Simulation summary

Compound, Symmetry, Case, Method, Remark, Result
MgCoO2, R3m, -, PBE+U, not the ground state, largest atomic spin magnetic moment 2.472 μ_B
Y2Ru2GeSi, Pmn21, -, PBE, -, volume 18.5 Å^3/atom
CuBiBr4, Cmmm, -, r²SCAN, -, E_f -0.73 eV/atom
Ir5NiGe3Si3, Imm2, -, SevenNet-l3i5 (machine-learned potential), -, softest optical mode frequency at q = 0 (negative if unstable) -34.31 cm^-1
Fe2Co7Pt, P3m1, -, PBE, -, net magnetization 1.68 μB per atom
W2Mo, Fmmm, -, r²SCAN, -, density of states within about 0.2 eV of the Fermi energy 0.459 states/eV per atom; average v_F 7.774 10⁵ m/s
WMoS3Se, P3m1, at 3 gigapascals, PBE+D3(BJ), -, volume 17.1 Å^3/atom
cesium strontium iodide, Pm-3m, -, PBEsol, without LO-TO splitting, top zone-centre optical mode 146 cm^-1
BeAl, P-6m2, at 4 gigapascals, PBE, -, volume 12.3 Å^3/atom
niobium ditelluride, P63/mmc, -, LDA, -, density of states within about 0.2 eV of the Fermi energy 0.800 states/eV per atom
SnSb2Te4, -, sheet, PBE, -, conduction band minimum below the vacuum level 4.31 eV
Ga8Te3Se3S2, Pm, -, PBE+D3(BJ), -, harmonic average of the effective mass of holes over crystal directions 0.220 mₑ